Simulation summary

Within HSE06, Y<sub>3</sub>Fe<sub>2</sub>B<sub>2</sub>N<sub>3</sub> in I4/mmm (magnetic moments reversed on every other (101) plane) is found to have a calculated electronic band gap of 0.00 eV.